DFT results

germanium (Ge) in Fd-3m, no. 227 (under (110)[001] shear, all other stress components relaxed) was studied in DFT-r2SCAN, where its true shear stress (at 21% shear strain) equals 11.7 GPa, its true shear stress (at 24.5% shear strain) equals 12.4 GPa, its true shear stress (at 28% shear strain) equals 12.7 GPa and its true shear stress (at 31.5% shear strain) equals 12.3 GPa.
Within LAK on r2SCAN geometries, an O atom (bonded to 1 In, 2 Ga and 1 Zn; 2.92 Å from the defect) at an O vacancy (charge 0; the missing O was bonded to 3 Ga; nearest metals Ga at 1.5 Å, Ga at 1.7 Å, Ga at 2.6 Å, Ga at 3.4 Å and Zn at 3.4 Å) in amorphous In-Ga-Zn oxide (In:Ga:Zn = 1:2:1) (remark: such values missed their lab check; a learned potential made the glass) is found to have a quadrupole coupling C_Q of ¹⁷O of -2.10 MHz.
An O atom (bonded to 3 In and 1 Ga; 2.88 Å from the defect) at interstitial H (charge -1; as H on metal; nearest metals In at 1.8 Å, In at 2.0 Å, In at 2.9 Å, In at 3.0 Å and Ga at 3.0 Å) in amorphous 4:1:1 indium-gallium-zinc oxide was studied in DFT-r2SCAN (remark: such values missed their lab check; a learned potential made the glass; usually not the lowest form at this charge), where its quadrupole coupling C_Q of ¹⁷O equals 2.75 MHz and its field-gradient asymmetry η equals 0.87.
Within ωB97M-V without VV10//ωB97X-D3(BJ), gaseous Si(OH)4 (name: tetrahydroxysilane) is found to have a dipole moment of 0.00 D.
the gas-phase DI channel e⁻ + PCl3 → 2e⁻ + PCl2⁺ + Cl was studied in r2SCAN-D4//ωB97X-D3(BJ) (remark: not checked against measurements), where its thermochemical threshold energy at 0 K equals 11.92 eV.
Within DFT-r2SCAN, a neutral vacancy on the N sublattice (V_N) in titanium mononitride (TiN) in Fm-3m, no. 225 (remark: not checked against measurements) is found to have a formation energy (against N2) of 3.01 eV.
Interstitial Ta in beta-Si3N4 in P63/m (charge -2, spin 1/2, about C1 symmetry, nucleus: Si with 4 N at 1.83 to 1.93 Å, 2.85 Å from the atom with the most spin) was studied in DD-PBE0 on HSE06 geometries (remark: a lower, rearranged state exists), where its net spin on the atom (in its Voronoi cell) equals 0.010 electrons.
the aqueous oxidation of the Si-C bond of Si(OSiH3)3-CH3 (a cluster model of a low-k organosilicate) by H2O2 (3 further explicit waters, etchant at 1 mol/L, multistep oxidation) was studied in ωB97M-V/C-PCM//B3LYP-D4 (remark: this method missed its lab check; the change with temperature is unreliable; probably too high, as this functional overestimates saddles with a long O-O bond), where its log10 of the Eyring rate per bond in s⁻¹ (80 °C, 1 mol/L of etchant) equals -15.4.
the reactant complex of the gas-phase reaction Hf(CH3O)3Cp + SiH3OH → Hf(OSiH3)(CH3O)3 + CpH (singlet; second reactant: a molecular model of a lone silanol, in its smallest model; surface modeled: silica) was studied in ωB97X-D3(BJ), where its Hf-C distance (bond that the reaction breaks) equals 2.50 Å, its Hf-C Mayer bond order (bond that the reaction breaks) equals 1.67, its H-O distance (bond that the reaction breaks) equals 0.96 Å, its H-O Mayer bond order (bond that the reaction breaks) equals 0.93, its Hf-O distance (bond that the reaction forms) equals 2.23 Å and its Hf-O Mayer bond order (bond that the reaction forms) equals 0.39.
Within ωB97M(2)//PBE0-D3(BJ), the gas-phase reaction Sn(tBu)(NMe2)3 → Sn(tBu)(NMe2)2 + NMe2 (remark: not checked against measurements) is found to have a bond dissociation enthalpy at 298 K of 250.6 kJ/mol.
The vacancy-Hf pair (V_In–Hf_In) in indium gallium zinc oxide (InGaZnO4) in P2/m, no. 10 (Ga and Zn ordered in rows, charge -1, spin 1/2, on the In site with 6 O at a mean 2.19 Å and the In site with 6 O at a mean 2.19 Å, about C1 symmetry, nucleus: Hf with 6 O at 1.96 to 2.25 Å, part of the defect, 5.24 Å from the atom with the most spin) was studied in r2SCAN on HSE06 geometries (remark: the isotropic part lacks core polarization), where its isotropic ¹⁷⁷Hf hyperfine coupling a equals -0.18 MHz and its axial ¹⁷⁷Hf hyperfine coupling b (A∥ = a + 2b) equals 0.02 MHz.
Within ωB97M-V/SMD//B3LYP-D4 with no outer waters, aqueous [Zn(CH2N5)(H2O)5]⁺ (octahedral, singlet, ligand bound by 1 ring N; ligand, in any protonation state: 5-aminotetrazolate) is found to have a HOMO energy of -9.413 eV, a LUMO energy (may be a diffuse state) of 0.454 eV, a continuum solvation energy of -383.2 kJ/mol and a dipole moment (about the center of mass) of 15.72 D.
Within PBEsol ΔSCF on r2SCAN+rVV10 geometries, a C atom (bonded to O and Ru, and to 2 Mo of the surface) of intact adsorbed tricarbonyl(1,3-cyclohexadiene)ruthenium on O(2×1)/Mo(110) with threefold-hollow adsorption at θ_O = 0.5 (coverage 0.89 × 10¹⁴ cm⁻²) (remark: not checked against measurements; at best metastable, as a reacted form is lower) is found to have a core-level C 1s binding-energy shift (relative to C bonded to O and Ru in gaseous Ru(chd)(CO)3, after adding the adsorbate-free surface's work function) of -2.33 eV.
the gas-phase reaction Si2H6 + H2O → SiH2(SiH3)(OH) + H2 was studied in ωB97M(2)//PBE0-D3(BJ) (remark: not checked against measurements; the barrier from the reactants' complex may be much higher), where its activation enthalpy at 298 K (one step, from separated reactants) equals 157.2 kJ/mol.
the aqueous cleavage of the Sb-O bond of Sb(OH)2-OSb(OH)2 (a cluster model of the native oxide of a III-V compound of Sb) by F⁻ (microsolvated by 3 extra waters, 1 mol/L etchant, associative route) was studied in ωB97M-V/SMD//B3LYP-D4 (remark: this method missed its lab check), where its Gibbs energy of the reactant complex relative to the separated reactants (25 °C) equals 30.1 kJ/mol, its Gibbs energy of the first transition state relative to the separated reactants (Sb-F forms, 25 °C) equals 31.1 kJ/mol, its Gibbs energy of the first intermediate relative to the separated reactants (adduct, 25 °C) equals 19.6 kJ/mol, its Gibbs energy of the second transition state relative to the separated reactants (2 H transfers, 25 °C) equals 66.0 kJ/mol, its Gibbs energy of the second intermediate relative to the separated reactants (adduct, 25 °C) equals 57.9 kJ/mol and its Gibbs energy of the third transition state relative to the separated reactants (H transfer, 25 °C) equals 62.0 kJ/mol.
Within PBEsol ΔSCF on r2SCAN+rVV10 geometries, a Cl atom (bonded to 3 W of the surface) of reacted SiHCl3 (split into Cl2HSi (on W) and Cl (on W)) on bare W(110) (coverage 0.88 per nm²) (remark: not checked against measurements; other products may be lower) is found to have a core-level Cl 2p3/2 binding-energy shift (relative to Cl bonded to Si in gaseous SiHCl3, after adding the adsorbate-free surface's work function) of -1.98 eV.
Within ωB97X-D3(BJ), the product complex of the gas-phase ligand exchange Pt(acac)2 + AlH(CH3)2 → PtH(acac) + Al(acac)(CH3)2 (singlet; acac: acetylacetonate) is found to have an entropy at 298 K and 1 bar relative to the separated reactants of -165.1 J/(mol K) and a total Hirshfeld charge on the first reactant's atoms of 0.00 e.
the helium–yttrium neutral-atom pair in isolation (for the lowest state found, signed by the polarity of the yttrium end) was studied in scalar-relativistic r2SCAN, where its dipole moment (1.3 Å apart) equals 0.58 D, its dipole moment (1.4 Å apart) equals 0.16 D, its dipole moment (1.5 Å apart) equals -0.22 D, its dipole moment (1.6 Å apart) equals -0.54 D, its dipole moment (1.8 Å apart) equals -1.01 D and its dipole moment (2 Å apart) equals -1.27 D.
Within r2SCAN+rVV10, the etch step (*Si)3Si(CH3) + H2O(g) + H2O(g) → (*Si)2Si(CH3)(OH) + *SiH + H2O(g) (H2O breaking the Si-Si back bond, with a second H2O as the proton's relay) on (111) face of silicon with all top-layer atoms singly terminated by CH3 (cell area 1.15 nm²) (remark: the saddle covers only a later part of the step) is found to have a change in the cell's outward dipole (at the transition state, from the surface before the step) of 0.20 e Å.
the reactant complex (RC) for MoOCl4 + Si(OH)(OSiH3)3 → Mo(OSi(OSiH3)3)(OH)Cl4 (gas phase) (singlet; second reactant: a molecular model of a lone silanol; surface modeled: silica) was studied in ωB97M-V//ωB97X-D3(BJ) (remark: not checked against measurements), where its enthalpy at 298 K relative to the separated reactants equals -71.0 kJ/mol.
Within PBEsol on HSE06 geometries, Fe in an interstitial position (Fe_i) in wurtzite gallium(III) nitride in P6_3mc, no. 186 (charge +3, spin 5/2, about C3v symmetry, nucleus: N with 4 Ga at 1.96 to 2.02 Å, 2.53 Å from the atom with the most spin, mean of 3 alike) is found to have an isotropic ¹⁴N hyperfine coupling a of 3.09 MHz, an axial ¹⁴N hyperfine coupling b (A∥ = a + 2b) of 1.06 MHz, a quadrupole coupling eQVzz/h of ¹⁴N of -0.75 MHz and a net spin on the atom (in its Voronoi cell) of 0.088 electrons.
the gas-phase dissociation CH2tBu → CH3C(CH)(CH3)2 + H (parent molecule: neopentyl radical) was studied in PBE0-D3(BJ)//ωB97X-D3(BJ) (remark: not checked against measurements; a ground state's spin is unsure), where its bond dissociation energy at 0 K equals 4.51 eV.
ZrSi2 in Cmcm was studied in RPBE (remark: not checked against measurements), where its ballistic conductance per area (across the (111) plane) equals 0.343 ×10¹⁵ S/m² and its ballistic conductance per area (mean over all planes) equals 0.312 ×10¹⁵ S/m².
SiHN(CH3)2 on Si-terminated TaSi2(10-12) was studied in rev-vdW-DF2, where its net Bader charge on the adsorbate equals -0.57 e, its work function change on adsorption (one adsorbate per 1.53 nm²) equals -0.58 eV and its highest harmonic wavenumber of the adsorbate equals 3031 cm-1.
rutile TiO2 with 1 Zr for Ti in 8 formula units ((101) film clamped to the lattice of IrO2, space group P-1) was studied in r2SCAN+rVV10 (remark: not checked against measurements; for one orientation of the dopants), where its share of O in the valence band edge equals 0.98 and its share of Ti in the conduction band edge equals 0.94.
Within DFT-r2SCAN, C substituting for O (C_O) in hexagonal lanthanum(III) oxide (charge state -2, at the O site with 6 La neighbors at 2.73 Å) (remark: such values missed their lab check, which had only other elements) is found to have an initial-state La 3d binding-energy shift from the perfect crystal (mean over 6 atoms 2.7 Å from the defect's centre) of -0.65 eV.
The P–vacancy complex in iridium (Ir) in Fm-3m, no. 225 (exposed to P2 gas at 1 bar, equilibrium vacancy population, compound formation suppressed) was studied in PBEsol on rescaled r2SCAN geometries (remark: not checked against measurements), where its log10 of the solubility in P atoms per host atom (100 °C) equals -2.0, its log10 of the solubility in P atoms per host atom (400 °C) equals -2.4 and its log10 of the solubility in P atoms per host atom (800 °C) equals -2.6.
Within DFT-r2SCAN, Sn at the coincidence interface of Cu(111) with Ti-terminated TiN(111) (most stable site, one solute atom per 0.66 nm², matched at 4:3 surface cells, rotated by 30°, TiN strained by -2.4% and -2.4%) (remark: an idealized interface, with no sites tried inside the TiN) is found to have a shortest Sn-Cu distance from the solute of 2.51 Å, a shortest Sn-Ti distance from the solute of 2.84 Å, a Bader charge of the Sn solute of -0.22 e, a Hirshfeld magnetic moment of the Sn solute of 0.00 μB and a Voronoi volume of the Sn solute of 13.5 Å³.
Within transition-state theory on r2SCAN+rVV10, a single W adatom on 1.5% biaxially tensile-strained Ru(0001) (remark: not checked against measurements) is found to have a rate per path of hopping in the easiest direction (25 °C) of 51 s⁻¹, a rate per path of hopping in the easiest direction (100 °C) of 7100 s⁻¹, a rate per path of hopping in the easiest direction (250 °C) of 2e+06 s⁻¹ and a rate per path of hopping in the easiest direction (400 °C) of 4.4e+07 s⁻¹.
La-substituted Al0.67Sc0.33N in the zinc blende structure, with a La cation site fraction of 12.5% (zero stress, one Al26Sc16La6N48 special quasirandom structure (SQS)) was studied in HSE06 on r2SCAN+rVV10 geometries (remark: not checked against measurements), where its highest filled level relative to the wurtzite phase's (aligned at the anions) equals -0.01 eV and its lowest empty level relative to the wurtzite phase's (aligned at the anions) equals -0.38 eV.
GaN in the flat-layer P6_3/mmc-type hexagonal structure (planarity imposed), 8.33% of cation sites occupied by Gd (zero stress, one Ga44Gd4N48 special quasirandom structure (SQS)) was studied in DFT-PBEsol (remark: not checked against measurements), where its energy relative to the wurtzite phase equals 397.5 meV per formula unit.
Within PBE0-D3(BJ) on r2SCAN+rVV10 geometries, the reaction Si-O + H2 → Si-H + H-O of one molecule with one Si-O bond in HfSiO4 with an amorphous structure (at a representative 1.65 Å Si–O bond, with the attacked Si coordinated by 4 O, and the leaving O by 1 Si and 2 Hf at 95° and 127° to that bond) (remark: a learned potential made the glass; a higher saddle may lie on the way) is found to have a calculated gap of the cell at Γ (at the transition state) of 6.61 eV.